Task: estimate the GGA-PBEsol result for neutral antisite indium on the gallium sublattice (site 2 of 3) in Al2Ga3InP6 (P3m1) (relative to the pure elements, supercell of 36 atoms) (remark: doubtful: it includes the strain energy of another functional's geometry).
Answer: E_f 0.28 eV

Task: estimate the MACE-MPA-0 (machine-learned potential) result for neutral antisite silver on the aluminum sublattice in AlAg (R-3m) (supercell of 32 atoms, under aluminum-rich conditions).
Answer: E_f 0.02 eV